| Compound | System | Method | Remark | Result | measured |
|---|---|---|---|---|---|
| Pb(111) on a Hf-terminated SrHfO3(101) substrate | - | r2SCAN+rVV10 with HSE06 band edges | - | Φ_Bn 2.65 eV | - |
| Sr(001) on a CaF2(110) substrate | - | r2SCAN+rVV10 with HSE06 band edges | - | Φ_Bn 1.64 eV | - |
| film of 3C-Ag(111) on monoclinic BeP2(110) | - | r2SCAN+rVV10 with HSE06 band edges | this method failed a lab check: a barrier's change between two metals on one substrate | Φ_Bn 0.75 eV; Φ_Bp 0.80 eV | - |
| Fm-3m HfN(100) on P-3m1 MgBr2(0001) | - | r2SCAN+rVV10 with HSE06 band edges | this method failed a lab check: a barrier's change between two metals on one substrate | Φ_Bn -0.16 eV; Φ_Bp 5.62 eV | - |
| Ti5Si3 contact to Si(110), with Bi segregated at the interface | - | r2SCAN with HSE06 band edges | this method failed its lab check | Φ_Bn 0.26 eV; Φ_Bp 0.86 eV | - |
| Y5Si3 contact to GaN(0001) | - | r2SCAN with HSE06 band edges | this method failed its lab check | Φ_Bn 1.32 eV; Φ_Bp 1.84 eV | - |
| Pt(001) on a quartz-structured GeO2(0001) substrate | - | r2SCAN+rVV10 with HSE06 band edges | - | Φ_Bn 1.13 eV | - |
| Pt(001) on a LaGaO3(120) substrate | - | r2SCAN+rVV10 with HSE06 band edges | - | Φ_Bn 3.38 eV | - |
| Pm-3m NbIr3(100) on Fm-3m LiI(100) | - | r2SCAN+rVV10 with HSE06 band edges | this method failed a lab check: a barrier's change between two metals on one substrate | Φ_Bn 2.35 eV; Φ_Bp 2.61 eV | - |
| Gd contact to 3C-SiC(100) | - | r2SCAN with HSE06 band edges | this method failed its lab check; 4f levels left out | Φ_Bn 0.49 eV; Φ_Bp 1.73 eV | - |
| MoN on GaAs(110) | - | r2SCAN with HSE06 band edges | this method failed a lab check: a barrier's change between two contacts on one III–V crystal; this method failed a lab check: a barrier's change between two nitrides or other such compounds on Si or Ge | Φ_Bn 0.62 eV; Φ_Bp 0.61 eV | - |
| Zr2Si contact to Si(110), with Mo segregated at the interface | - | r2SCAN with HSE06 band edges | this method failed its lab check | Φ_Bn 0.38 eV; Φ_Bp 0.74 eV | - |
| Pt impurity on the Ni site at the interface between NiSi0.5Ge0.5(010) and Si0.5Ge0.5(001) | 1.62×10¹⁴ cm⁻² | r2SCAN | an idealized interface; this method failed its lab check | n-type SBH 0.51 eV; valence-band Schottky barrier 0.09 eV | - |
| Ta2B contact to GaN(0001) | - | r2SCAN with HSE06 band edges | this method failed its lab check | Φ_Bn -0.37 eV; Φ_Bp 3.52 eV | - |
| P63/mmc V2AlC(0001) on P63/mmc SrIn2P2(0001) | - | r2SCAN+rVV10 with HSE06 band edges | this method failed a lab check: a barrier's change between two metals on one substrate | Φ_Bn 1.06 eV; Φ_Bp -0.06 eV | - |
| film of CaF2-type NiSi2(110) on monoclinic ZnAs2(100) | - | r2SCAN+rVV10 with HSE06 band edges | this method failed a lab check: a barrier's change between two metals on one substrate | Φ_Bn 0.54 eV; Φ_Bp 0.34 eV | - |
| film of face-centered cubic Pd(110) on cubic AlAs(110) | - | r2SCAN+rVV10 with HSE06 band edges | this method failed a lab check: a barrier's change between two metals on one substrate | Φ_Bn 1.23 eV; Φ_Bp 0.75 eV | Pd on AlAs: Schottky barrier for electrons 1 eV (300 K, n-type, highest reported value) |
| film of cubic MgPd(110) on cubic SiGe(110) | - | r2SCAN+rVV10 with HSE06 band edges | this method failed a lab check: a barrier's change between two metals on one substrate | Φ_Bn 0.76 eV; Φ_Bp 0.25 eV | - |
| monolayer ZrSe3 on TaN(100) | - | r2SCAN+rVV10 with HSE06 band edges | the sheet didn't stay whole; this method failed a lab check: a barrier's change between two contacts, against spectra | Φ_Bn 0.261 eV; Φ_Bp 0.963 eV | - |
| Ni3Si contact to GaP(100) | - | r2SCAN with HSE06 band edges | this method failed its lab check | Φ_Bn 1.12 eV; Φ_Bp 1.11 eV | - |
| LaPd5 contact to InP(100) | - | r2SCAN with HSE06 band edges | this method failed its lab check | Φ_Bn 0.26 eV; Φ_Bp 1.08 eV | - |
| ML ZrS3 in contact with W(110) | - | r2SCAN+rVV10 with HSE06 band edges | the sheet didn't stay whole; this method failed a lab check: a barrier's change between two contacts, against spectra | Φ_Bn 0.04 eV; Φ_Bp 1.984 eV | - |
| Pm-3m ZrIr3(110) on Pna21 CdP2(100) | - | r2SCAN+rVV10 with HSE06 band edges | this method failed a lab check: a barrier's change between two metals on one substrate | Φ_Bn 0.93 eV; Φ_Bp 1.19 eV | - |
| Nb(110) on a CaZrO3(001) substrate | - | r2SCAN+rVV10 with HSE06 band edges | - | Φ_Bn 0.89 eV | - |